sulvanite-type NbCu3Te4 / r2SCAN / magnetization M 0.0 μ_B/atom
Nb2EuCsO7 (Pmm2) / r2SCAN / magnetization M 0.5 μ_B/atom